Relaxed structures from a DFT study of an O vacancy near the interface of orthorhombic Hf0.5Zr0.5O2(100) on amorphous Al2O3

They can include metastable forms and reference structures, such as a clean host or a free molecule. Learned potentials proposed many of the starting structures, and made any amorphous part.

A reaction's end (Al54H2Hf25O180Zr25), relaxed in r2SCAN:
286
Lattice="11.3069 0 0 0.0483 11.343 0 0 0 24.4208" pbc="T T T"
O 7.118 3.98 0.047
O 6.203 1.609 0.076
O 1.397 3.421 0.147
O 8.633 6.129 0.148
O 3.633 8.193 0.1
O 7.547 8.693 0.087
O 4.502 10.782 0.082
O 4.7 4.492 0.2
O 10.089 10.098 0.368
O 8.958 2.179 0.452
O 11.137 6.471 0.501
O 1.825 11.005 0.509
Zr 6.424 11.122 0.946
Zr 4.152 6.397 1.043
Zr 1.918 1.666 1.131
Zr 8.871 4.265 1.147
Zr 11.107 8.337 1.243
Hf 5.545 3.058 1.448
Hf 1.083 5.081 1.406
Hf 9.874 0.632 1.536
Hf 7.557 7.226 1.495
Hf 3.261 9.745 1.453
O 3.796 1.832 1.783
O 8.175 10.956 1.95
O 10.664 4.036 2.046
O 1.56 8.614 2.061
O 5.941 6.169 2.206
O 9.444 7.932 2.409
O 0.418 1.144 2.48
O 2.802 5.649 2.513
O 5.096 10.225 2.459
O 7.317 3.419 2.551
O 6.071 1.226 2.69
O 3.876 8.008 2.718
O 1.64 3.405 2.769
O 8.379 5.682 2.78
O 10.579 10.281 2.845
O 0.377 6.421 3.079
O 7.098 8.55 3.091
O 2.651 10.95 3.11
O 9.394 1.775 3.194
O 4.879 3.948 3.203
Zr 4.357 0.649 3.723
Zr 8.809 9.669 3.708
Zr 11.157 2.897 3.776
Zr 2.126 7.439 3.785
Zr 6.596 5.139 3.86
Hf 7.562 1.853 4.072
Hf 3.078 4.093 4.109
Hf 9.888 6.379 4.072
Hf 5.333 8.664 4.084
Hf 0.812 10.902 4.092
O 3.177 2.028 4.612
O 10.008 4.345 4.641
O 0.943 8.865 4.634
O 7.718 11.124 4.612
O 5.44 6.622 4.679
O 0.15 1.283 5.118
O 2.413 5.83 5.117
O 9.218 8.104 5.085
O 4.691 10.398 5.116
O 6.939 3.539 5.178
O 5.807 1.31 5.364
O 1.315 3.555 5.4
O 8.1 5.84 5.367
O 3.557 8.136 5.371
O 10.367 10.377 5.425
O 8.847 2.024 5.817
O 4.35 4.295 5.83
O 11.13 6.569 5.803
O 6.629 8.856 5.794
O 2.09 11.084 5.827
Zr 1.951 1.79 6.41
Zr 8.751 4.09 6.412
Zr 4.229 6.372 6.41
Zr 11.01 8.638 6.404
Zr 6.51 10.909 6.393
Hf 9.983 0.618 6.726
Hf 5.495 2.88 6.746
Hf 0.966 5.147 6.724
Hf 7.771 7.426 6.71
Hf 3.263 9.702 6.744
O 6.09 6.255 7.234
O 3.789 1.709 7.288
O 10.589 3.976 7.286
O 1.54 8.585 7.286
O 8.321 10.821 7.304
O 0.458 1.11 7.731
O 2.735 5.661 7.702
O 7.266 3.409 7.759
O 9.53 7.95 7.764
O 5.054 10.203 7.798
O 6.149 1.153 8.036
O 8.461 5.672 7.976
O 3.906 7.958 7.993
O 10.651 10.204 8.034
O 1.615 3.391 8.057
O 0.377 6.282 8.448
O 7.17 8.51 8.446
O 9.402 1.762 8.482
O 4.895 3.979 8.481
O 2.686 10.801 8.501
Zr 6.634 5.16 9.012
Zr 2.122 7.389 9.017
Zr 4.39 0.583 9.057
Zr 11.114 2.864 9.06
Zr 8.851 9.708 9.09
Hf 0.827 10.804 9.316
Hf 7.609 1.846 9.421
Hf 3.099 4.013 9.373
Hf 9.887 6.387 9.357
Hf 5.391 8.582 9.405
O 5.374 6.538 9.805
O 3.183 1.971 9.93
O 0.919 8.798 9.922
O 10.036 4.351 9.975
O 7.712 11.165 9.968
O 2.455 5.74 10.234
O 0.189 1.19 10.302
O 7.012 3.579 10.351
O 9.303 8.109 10.426
O 8.057 5.894 10.534
O 4.744 10.332 10.511
O 10.305 10.429 10.65
O 5.736 1.343 10.717
O 3.532 8.07 10.653
O 1.294 3.501 10.754
O 6.788 8.886 11.005
O 8.873 1.995 11.179
O 4.373 4.221 11.21
O 11.111 6.586 11.181
O 2.103 10.922 11.187
Zr 1.863 1.568 11.537
Zr 8.62 4.158 11.646
Zr 4.121 6.272 11.62
Zr 11.033 8.733 11.696
Zr 6.525 10.853 11.714
Hf 0.786 5.071 11.968
Hf 7.904 7.421 11.982
Hf 3.383 9.546 12.102
Hf 9.992 0.592 12.192
Hf 5.332 2.731 12.217
O 5.914 6.833 12.331
O 10.441 4.077 12.658
O 2.421 5.874 12.734
O 8.445 10.652 12.724
O 3.431 1.946 12.755
O 1.517 8.529 12.759
O 0.38 1.608 12.95
O 7.091 3.386 12.977
O 8.3 5.69 13.074
O 11.107 10.344 13.141
O 6.119 0.913 13.222
O 9.692 8.068 13.2
O 5.188 9.805 13.189
O 3.806 7.721 13.415
O 7.356 8.261 13.817
O 9.421 1.952 13.941
O 1.38 3.826 13.931
Al 5.607 7.811 13.871
O 2.847 10.452 13.894
Al 10.966 2.954 13.954
Al 2.102 7.149 14
O 4.41 3.783 14.126
Al 8.692 9.448 14.102
Al 2.903 2.861 14.189
Al 1.188 9.916 14.197
O 0.342 6.292 14.254
Al 7.912 2.726 14.367
Al 7.639 5.74 14.696
Al 6.399 0.321 14.85
O 5.891 6.083 14.784
Al 10.326 7.303 15.039
Al 4.192 9.964 14.992
Al 4.44 5.167 15.175
O 2.742 5.841 15.346
O 1.534 8.403 15.257
O 7.762 10.526 15.268
O 8.085 4.156 15.418
Al 0.973 4.981 15.387
O 6.994 1.81 15.505
O 5.231 8.528 15.477
O 9.985 9.079 15.478
O 2.397 2.033 15.55
O 10.803 3.89 15.568
O 8.756 6.664 15.726
O 0.766 10.961 15.657
O 5.05 11.321 15.809
Al 1.666 0.874 16.515
O 3.203 9.926 16.515
Al 9.389 4.024 16.627
H 11.029 6.867 16.564
Al 11.002 9.975 16.62
O 4.398 4.825 16.925
Al 2.185 8.602 16.916
Al 6.022 8.159 16.992
Al 8.214 10.287 16.951
Al 7.333 1.998 17.191
O 1.223 5.085 17.244
O 9.079 2.383 17.295
O 6.529 6.443 17.437
O 7.789 8.615 17.36
Al 2.913 5.635 17.48
O 9.805 10.922 17.47
Al 4.323 10.998 17.489
Al 8.319 6.843 17.573
O 7.311 0.3 17.745
O 0.477 1.389 17.749
O 3.12 7.369 17.735
O 0.683 9.113 17.824
O 2.781 0.613 17.876
O 6.466 3.243 17.909
Al 5.839 4.829 17.925
O 9.182 5.241 17.928
O 5.308 9.442 17.924
Al 10.116 1.232 18.188
Al 0.158 5.882 18.457
H 10.344 7.171 18.638
O 5.063 0.314 19
Al 1.644 1.093 19.181
O 3.173 5.36 19.303
O 1.239 6.971 19.402
Al 0.168 8.371 19.414
Al 6.899 0.129 19.456
Al 5.006 9.251 19.619
O 1.689 2.855 19.736
O 10.874 4.773 19.743
O 5.86 4.956 19.684
O 8.017 6.812 19.66
Al 3.097 7.234 19.738
O 10.217 2.115 19.765
O 5.024 7.505 19.847
O 3.227 9.207 19.834
O 8.765 0.185 20.031
Al 9.088 5.175 19.974
O 0.552 11.153 19.978
O 9.889 8.915 20.119
Al 3.063 3.894 20.239
O 6.824 1.661 20.34
O 4.462 2.85 20.32
O 8.15 3.733 20.26
Al 6.333 6.479 20.327
O 6.433 10.035 20.344
Al 4.445 1.098 20.44
Al 0.096 3.236 20.387
O 2.766 0.565 20.522
Al 6.29 3.397 20.468
Al 8.611 1.998 20.618
Al 10.243 10.63 20.65
Al 2.087 10.256 20.764
O 0.902 8.904 21.011
Al 8.944 7.729 21.139
O 9.328 6.021 21.564
O 3.07 7.172 21.79
O 2.528 4.306 21.927
O 5.019 0.316 21.955
O 7.768 8.732 22.014
O 0.221 2.784 22.099
O 6.461 6.275 22.06
Al 6.343 10.321 22.098
O 6.267 3.537 22.273
O 8.753 2.088 22.378
O 0.483 6.356 22.433
Al 0.299 8.112 22.448
O 2.813 10.107 22.421
O 10.325 10.581 22.397
O 5.321 8.908 22.536
Al 2.148 5.91 22.634
Al 3.621 8.558 22.794
Al 1.798 2.992 22.902
O 9.887 8.007 22.889
Al 3.662 0.16 23.106
Al 6.617 7.796 23.099
Al 10.07 6.012 23.301
O 2.742 1.616 23.373
Al 7.324 2.502 23.406
Al 10.196 2.485 23.402
Al 6.068 4.995 23.394
Al 8.862 9.605 23.405
O 7.455 10.893 23.374
O 10.041 4.236 23.763
O 0.834 8.956 23.85
Al 0.266 10.698 23.822
O 11.151 1.119 24.222
O 5.926 6.698 24.31
O 2.425 5.852 24.364

A reaction's end (Al54H2Hf25O180Zr25), relaxed in r2SCAN under constraints:
286
Lattice="11.3069 0 0 0.0483 11.343 0 0 0 24.4208" pbc="T T T"
O 7.113 3.964 0.045
O 6.199 1.596 0.082
O 3.625 8.183 0.114
O 7.535 8.689 0.105
O 4.492 10.773 0.093
O 1.392 3.406 0.16
O 4.695 4.481 0.214
O 8.626 6.118 0.154
O 10.082 10.081 0.376
O 8.972 2.171 0.482
O 11.131 6.453 0.511
O 1.817 10.987 0.522
Zr 6.425 11.102 0.941
Zr 1.915 1.648 1.139
Zr 8.869 4.253 1.147
Zr 4.145 6.386 1.051
Zr 11.103 8.322 1.237
Hf 1.078 5.068 1.413
Hf 9.874 0.616 1.546
Hf 5.544 3.044 1.455
Hf 7.551 7.213 1.501
Hf 3.256 9.734 1.462
O 3.792 1.82 1.796
O 8.171 10.944 1.96
O 10.657 4.031 2.061
O 1.554 8.598 2.065
O 5.934 6.159 2.22
O 9.443 7.92 2.417
O 0.416 1.134 2.495
O 2.799 5.638 2.523
O 5.094 10.213 2.469
O 7.313 3.409 2.558
O 6.07 1.216 2.696
O 3.871 7.997 2.729
O 1.635 3.394 2.779
O 8.374 5.67 2.789
O 10.577 10.27 2.854
O 0.375 6.406 3.092
O 7.096 8.537 3.102
O 2.648 10.94 3.12
O 9.393 1.761 3.21
O 4.877 3.934 3.214
Zr 4.355 0.643 3.723
Zr 8.805 9.659 3.709
Zr 11.151 2.891 3.782
Zr 2.119 7.43 3.789
Zr 6.593 5.13 3.865
Hf 7.56 1.845 4.074
Hf 3.074 4.085 4.113
Hf 9.884 6.372 4.073
Hf 5.329 8.658 4.088
Hf 0.807 10.898 4.098
O 3.173 2.02 4.621
O 0.942 8.86 4.641
O 7.714 11.117 4.62
O 10.003 4.338 4.654
O 5.44 6.616 4.69
O 0.147 1.278 5.132
O 2.413 5.824 5.127
O 9.216 8.097 5.091
O 4.688 10.393 5.123
O 6.939 3.532 5.188
O 5.803 1.306 5.369
O 1.312 3.551 5.407
O 8.096 5.835 5.377
O 3.555 8.13 5.378
O 10.364 10.373 5.43
O 8.843 2.02 5.828
O 4.348 4.289 5.838
O 11.129 6.564 5.81
O 6.625 8.851 5.803
O 2.086 11.08 5.835
Zr 1.952 1.787 6.412
Zr 8.75 4.086 6.416
Zr 4.229 6.367 6.411
Zr 11.01 8.633 6.405
Zr 6.509 10.906 6.393
Hf 9.984 0.616 6.728
Hf 5.498 2.877 6.748
Hf 0.966 5.145 6.727
Hf 7.769 7.423 6.713
Hf 3.263 9.698 6.744
O 6.088 6.252 7.245
O 3.79 1.709 7.294
O 10.587 3.978 7.298
O 1.542 8.578 7.289
O 8.321 10.818 7.307
O 0.459 1.108 7.744
O 2.736 5.657 7.713
O 7.266 3.408 7.772
O 9.528 7.949 7.767
O 5.054 10.2 7.804
O 6.151 1.153 8.038
O 8.458 5.671 7.989
O 3.908 7.955 7.999
O 10.654 10.202 8.034
O 1.614 3.389 8.061
O 9.403 1.762 8.489
O 4.897 3.977 8.489
O 0.378 6.285 8.453
O 7.168 8.508 8.454
O 2.688 10.803 8.502
Zr 6.63 5.161 9.019
Zr 2.126 7.387 9.015
Zr 4.391 0.585 9.054
Zr 11.111 2.867 9.064
Zr 8.848 9.714 9.086
Hf 0.827 10.822 9.306
Hf 7.608 1.856 9.424
Hf 3.098 4.013 9.372
Hf 9.888 6.392 9.357
Hf 5.389 8.586 9.405
O 5.374 6.542 9.819
O 3.184 1.971 9.934
O 0.928 8.81 9.915
O 10.049 4.362 9.991
O 7.711 11.175 9.97
O 2.448 5.738 10.244
O 0.187 1.194 10.318
O 7.007 3.586 10.368
O 9.304 8.115 10.424
O 8.059 5.895 10.549
O 4.743 10.336 10.515
O 10.302 10.439 10.637
O 5.735 1.351 10.718
O 1.3 3.494 10.747
O 3.528 8.071 10.659
O 6.787 8.897 11.009
O 8.881 2.014 11.177
O 4.367 4.232 11.217
O 11.12 6.603 11.185
O 2.107 10.921 11.189
Zr 1.875 1.564 11.544
Zr 4.115 6.278 11.631
Zr 8.624 4.169 11.662
Zr 11.057 8.755 11.66
Zr 6.52 10.869 11.71
Hf 0.795 5.067 11.938
Hf 7.89 7.428 11.971
Hf 3.392 9.55 12.108
Hf 10.008 0.613 12.18
Hf 5.341 2.746 12.215
O 5.917 6.839 12.341
O 10.448 4.1 12.665
O 2.394 5.9 12.738
O 8.446 10.682 12.714
O 3.435 1.969 12.76
O 1.516 8.536 12.773
O 0.386 1.628 12.953
O 7.097 3.403 12.985
O 8.321 5.717 13.104
O 11.122 10.357 13.117
O 6.117 0.931 13.22
O 9.679 8.088 13.155
O 5.199 9.811 13.191
O 3.818 7.718 13.42
O 7.374 8.273 13.831
O 9.422 1.967 13.934
O 1.374 3.852 13.928
Al 5.62 7.814 13.885
O 2.86 10.465 13.892
Al 10.966 2.97 13.961
Al 2.112 7.163 14.019
O 4.414 3.808 14.13
Al 8.668 9.512 14.092
Al 2.904 2.889 14.19
Al 1.2 9.925 14.194
O 0.316 6.329 14.327
Al 7.916 2.736 14.377
Al 7.666 5.75 14.739
O 5.914 6.096 14.797
Al 10.204 7.358 14.785
Al 6.392 0.347 14.851
Al 4.2 9.972 15.001
Al 4.455 5.183 15.192
O 1.595 8.425 15.267
O 7.758 10.558 15.272
O 8.088 4.157 15.429
Al 0.973 4.975 15.398
O 2.74 5.834 15.352
O 9.998 9.098 15.409
O 6.987 1.829 15.512
O 5.241 8.536 15.483
O 2.379 2.067 15.55
O 10.804 3.892 15.589
O 0.771 10.97 15.648
O 8.868 6.632 15.739
O 5.053 11.337 15.811
H 11.309 7.253 16.286
Al 1.672 0.886 16.513
O 3.217 9.956 16.524
Al 11.002 9.976 16.603
Al 9.378 4.018 16.657
O 4.411 4.869 16.941
Al 2.211 8.637 16.942
H 10.903 7.173 16.971
Al 6.061 8.157 16.993
Al 8.203 10.304 16.961
Al 7.324 2.001 17.204
O 1.159 5.218 17.249
O 9.076 2.36 17.287
O 7.812 8.629 17.34
O 6.582 6.456 17.435
Al 2.901 5.659 17.49
O 9.804 10.92 17.454
Al 4.337 11.011 17.496
O 0.48 1.391 17.745
Al 8.41 6.866 17.68
O 7.301 0.304 17.759
O 3.11 7.385 17.758
O 0.697 9.138 17.82
O 2.795 0.639 17.871
O 6.436 3.229 17.923
Al 5.877 4.847 17.924
O 5.319 9.434 17.922
O 9.031 5.144 17.987
Al 10.12 1.224 18.183
Al 0.184 5.88 18.651
O 5.06 0.292 19.017
Al 1.65 1.086 19.18
O 3.15 5.344 19.301
Al 0.094 8.315 19.372
Al 6.9 0.11 19.475
O 1.278 6.983 19.517
Al 4.998 9.251 19.615
O 1.677 2.839 19.747
O 5.855 4.956 19.686
O 7.982 6.828 19.693
O 10.193 2.083 19.77
O 10.858 4.705 19.811
Al 3.103 7.242 19.77
O 3.223 9.21 19.846
O 5.007 7.504 19.862
Al 9.067 5.149 19.973
O 0.54 11.178 19.98
O 8.743 0.161 20.058
O 9.843 8.913 20.105
Al 3.051 3.882 20.244
O 4.45 2.84 20.325
O 8.13 3.707 20.293
Al 6.311 6.475 20.347
O 6.801 1.642 20.359
Al 0.083 3.168 20.42
O 6.426 10.014 20.354
O 2.765 0.553 20.525
Al 4.446 1.087 20.453
Al 6.277 3.388 20.463
Al 8.591 1.973 20.635
Al 10.244 10.609 20.654
Al 2.063 10.248 20.761
O 0.842 8.932 20.995
Al 8.926 7.713 21.129
O 9.299 6.003 21.574
O 3.065 7.167 21.813
O 2.513 4.293 21.935
O 5.014 0.3 21.967
O 7.757 8.716 22.032
O 0.217 2.734 22.126
O 6.428 6.265 22.078
Al 6.338 10.302 22.105
O 6.235 3.529 22.276
O 8.736 2.07 22.4
O 0.471 6.348 22.44
Al 0.286 8.106 22.431
O 2.794 10.098 22.426
O 10.309 10.574 22.407
Al 2.135 5.901 22.642
O 5.311 8.9 22.559
Al 3.609 8.555 22.808
Al 1.794 2.977 22.916
O 9.878 7.994 22.894
Al 3.653 0.144 23.11
Al 6.605 7.786 23.113
Al 10.058 6 23.295
O 2.74 1.603 23.39
Al 7.288 2.496 23.389
Al 10.183 2.463 23.422
Al 6.054 4.985 23.402
Al 8.858 9.589 23.405
O 7.446 10.879 23.384
O 10.038 4.222 23.768
O 0.826 8.938 23.844
Al 0.256 10.681 23.824
O 11.146 1.098 24.239
O 5.924 6.689 24.331
O 2.419 5.838 24.373

A reaction's end (Al54H2Hf25O180Zr25), relaxed in r2SCAN:
286
Lattice="11.3069 0 0 0.0483 11.343 0 0 0 24.4208" pbc="T T T"
O 7.124 3.965 0.038
O 6.183 1.595 0.082
O 3.626 8.173 0.11
O 7.543 8.678 0.119
O 4.495 10.762 0.087
O 1.401 3.391 0.181
O 4.699 4.479 0.225
O 8.659 6.1 0.215
O 10.095 10.078 0.375
O 8.956 2.147 0.489
O 11.159 6.458 0.529
O 1.819 10.975 0.527
Zr 6.424 11.109 0.959
Zr 4.152 6.387 1.069
Zr 1.921 1.635 1.157
Zr 8.864 4.227 1.188
Zr 11.115 8.337 1.241
Hf 1.095 5.056 1.437
Hf 5.541 3.042 1.466
Hf 7.56 7.205 1.524
Hf 3.266 9.728 1.466
Hf 9.882 0.608 1.56
O 3.8 1.814 1.799
O 8.178 10.933 1.958
O 10.665 4.036 2.08
O 1.565 8.593 2.063
O 5.939 6.148 2.23
O 9.461 7.913 2.423
O 0.424 1.131 2.51
O 2.813 5.632 2.535
O 5.103 10.212 2.467
O 7.313 3.403 2.561
O 6.078 1.211 2.696
O 3.88 7.997 2.727
O 1.645 3.39 2.789
O 8.374 5.662 2.814
O 10.588 10.264 2.851
O 0.393 6.395 3.103
O 7.108 8.533 3.11
O 2.656 10.942 3.116
O 9.4 1.766 3.209
O 4.882 3.926 3.22
Zr 4.362 0.645 3.733
Zr 8.816 9.657 3.72
Zr 11.161 2.893 3.798
Zr 2.127 7.431 3.799
Zr 6.593 5.131 3.887
Hf 7.568 1.843 4.085
Hf 3.083 4.087 4.128
Hf 9.896 6.371 4.08
Hf 5.339 8.66 4.096
Hf 0.816 10.901 4.106
O 3.181 2.021 4.624
O 0.95 8.863 4.636
O 7.722 11.118 4.616
O 10.014 4.34 4.659
O 5.444 6.623 4.691
O 0.154 1.282 5.141
O 2.422 5.83 5.136
O 9.224 8.099 5.093
O 4.695 10.398 5.123
O 6.949 3.531 5.19
O 5.811 1.308 5.369
O 1.325 3.554 5.412
O 8.104 5.837 5.379
O 3.564 8.137 5.375
O 10.372 10.377 5.426
O 8.853 2.021 5.824
O 4.363 4.299 5.834
O 11.138 6.571 5.809
O 6.633 8.858 5.799
O 2.094 11.085 5.832
Zr 1.96 1.793 6.423
Zr 8.763 4.091 6.422
Zr 4.236 6.378 6.421
Zr 11.021 8.64 6.41
Zr 6.518 10.911 6.399
Hf 9.998 0.624 6.734
Hf 0.977 5.154 6.734
Hf 7.781 7.429 6.714
Hf 3.272 9.706 6.748
Hf 5.505 2.883 6.754
O 6.098 6.261 7.235
O 3.798 1.716 7.29
O 10.602 3.982 7.289
O 1.554 8.584 7.279
O 8.333 10.829 7.3
O 2.749 5.664 7.718
O 0.473 1.118 7.751
O 7.276 3.413 7.765
O 9.541 7.959 7.764
O 5.063 10.21 7.802
O 6.157 1.159 8.035
O 8.468 5.681 7.971
O 3.916 7.966 7.994
O 10.67 10.214 8.03
O 1.625 3.402 8.066
O 0.39 6.298 8.441
O 7.182 8.524 8.442
O 9.417 1.769 8.483
O 4.902 3.988 8.481
O 2.697 10.815 8.498
Zr 6.643 5.171 9.011
Zr 2.132 7.406 9.02
Zr 4.395 0.6 9.06
Zr 11.123 2.887 9.073
Zr 8.864 9.726 9.082
Hf 9.898 6.401 9.349
Hf 0.838 10.845 9.318
Hf 7.621 1.862 9.416
Hf 3.103 4.039 9.38
Hf 5.403 8.606 9.4
O 5.394 6.56 9.8
O 3.197 1.994 9.934
O 10.023 4.365 9.95
O 0.943 8.833 9.907
O 7.718 11.179 9.958
O 2.461 5.769 10.247
O 0.193 1.221 10.324
O 7.02 3.595 10.347
O 9.313 8.13 10.414
O 8.067 5.915 10.524
O 4.759 10.358 10.508
O 3.555 8.097 10.65
O 10.317 10.453 10.629
O 5.75 1.365 10.712
O 1.309 3.532 10.766
O 6.791 8.905 11
O 11.136 6.615 11.144
O 8.874 2.011 11.169
O 4.396 4.25 11.196
O 2.123 10.966 11.181
Zr 1.879 1.614 11.553
Zr 8.633 4.177 11.637
Zr 4.156 6.297 11.611
Zr 11.055 8.759 11.662
Zr 6.543 10.876 11.71
Hf 0.823 5.137 11.998
Hf 7.918 7.445 11.964
Hf 3.396 9.583 12.091
Hf 10.009 0.62 12.176
Hf 5.341 2.754 12.194
O 5.936 6.85 12.34
O 10.464 4.094 12.607
O 2.512 5.872 12.746
O 1.544 8.557 12.72
O 8.463 10.673 12.697
O 3.448 2.013 12.765
O 0.39 1.62 12.958
O 7.084 3.422 12.963
O 8.31 5.711 13.056
O 11.121 10.362 13.112
O 6.13 0.949 13.212
O 9.703 8.086 13.156
O 5.204 9.847 13.191
O 3.824 7.777 13.418
O 7.37 8.3 13.797
O 9.415 1.995 13.916
Al 10.982 2.99 13.917
O 1.39 3.864 13.936
Al 5.626 7.837 13.867
O 2.852 10.471 13.89
O 0.374 6.305 14.014
Al 2.124 7.185 13.958
Al 8.704 9.482 14.087
Al 2.911 2.921 14.212
O 4.398 3.858 14.196
Al 1.189 9.945 14.185
Al 7.891 2.741 14.347
Al 7.628 5.771 14.671
Al 6.376 0.349 14.838
O 5.885 6.125 14.806
Al 10.363 7.312 14.858
Al 4.195 9.95 14.978
Al 4.397 5.255 15.226
O 1.491 8.413 15.225
O 7.785 10.601 15.23
O 8.051 4.186 15.395
Al 0.913 5.101 15.384
O 2.684 5.937 15.385
O 10.014 9.084 15.412
O 6.971 1.839 15.501
O 2.441 2.015 15.537
O 10.79 3.934 15.483
O 5.253 8.536 15.473
O 8.809 6.706 15.607
O 0.756 10.984 15.643
O 5.05 11.303 15.818
H 11.198 6.64 16.234
Al 1.672 0.886 16.495
Al 9.398 4.052 16.526
O 3.203 9.864 16.495
Al 10.979 9.984 16.586
Al 2.131 8.586 16.907
Al 8.191 10.374 16.921
O 4.386 5.004 17.008
Al 6.089 8.164 16.967
Al 7.324 2.055 17.18
O 9.082 2.436 17.244
O 1.222 4.901 17.261
O 7.765 8.719 17.266
O 6.714 6.476 17.448
Al 8.564 7.011 17.432
O 9.797 10.968 17.441
Al 4.304 10.943 17.478
Al 2.815 5.641 17.592
O 0.494 1.426 17.736
O 7.313 0.366 17.767
O 9.507 5.318 17.765
O 0.675 9.175 17.802
O 2.762 0.559 17.864
O 6.477 3.318 17.881
Al 5.897 4.922 17.919
O 2.932 7.377 17.903
O 5.285 9.389 17.915
H 9.918 7.745 18.015
Al 10.127 1.284 18.099
Al 11.244 5.498 18.377
O 5.036 0.237 19.01
Al 1.634 1.05 19.174
O 0.633 6.806 19.214
Al 11.326 8.378 19.301
O 3.039 5.413 19.432
Al 6.879 0.103 19.47
Al 5.032 9.259 19.614
O 5.816 4.967 19.69
O 10.142 1.991 19.757
O 1.634 2.812 19.77
O 8.084 6.697 19.826
Al 3.226 7.255 19.827
O 10.72 4.596 19.86
O 5.081 7.5 19.852
O 3.275 9.176 19.894
O 0.527 11.117 19.981
O 8.652 0.114 20.16
O 9.846 8.889 20.189
O 6.742 1.651 20.328
O 4.401 2.835 20.3
O 8.085 3.687 20.292
Al 2.99 3.877 20.283
Al 9.043 5.12 20.278
Al 4.431 1.071 20.437
Al 0.027 3.085 20.439
Al 6.367 6.454 20.365
O 6.439 10.004 20.36
O 2.752 0.523 20.509
Al 6.218 3.391 20.466
Al 8.537 1.932 20.642
Al 2.062 10.208 20.749
Al 10.199 10.622 20.665
O 0.932 8.789 20.9
Al 8.946 7.688 21.239
O 9.291 5.973 21.784
O 3.074 7.144 21.795
O 5.005 0.289 21.956
O 2.488 4.265 21.973
O 0.187 2.685 22.142
O 6.414 6.254 22.099
O 7.746 8.703 22.057
Al 6.344 10.294 22.11
O 6.202 3.523 22.277
O 8.715 2.086 22.4
Al 0.297 8.104 22.397
O 2.777 10.087 22.422
O 10.359 10.577 22.404
O 0.483 6.346 22.457
O 5.304 8.894 22.558
Al 2.138 5.884 22.661
Al 3.602 8.551 22.81
Al 1.764 2.947 22.937
O 9.896 8.024 22.912
Al 3.649 0.13 23.107
Al 6.593 7.784 23.135
O 2.727 1.58 23.388
Al 7.268 2.497 23.395
Al 6.045 4.98 23.418
Al 10.113 5.982 23.414
Al 8.856 9.586 23.434
O 7.452 10.875 23.389
Al 10.163 2.442 23.451
O 10.074 4.194 23.827
O 0.841 8.931 23.82
Al 0.276 10.678 23.825
O 11.147 1.091 24.261
O 2.43 5.831 24.386
O 5.933 6.684 24.351
